{"formula": "FePd6 intermetallic", "sg": "C2/m", "xc": "r²SCAN", "net magnetic moment [μB per atom]": 0.77}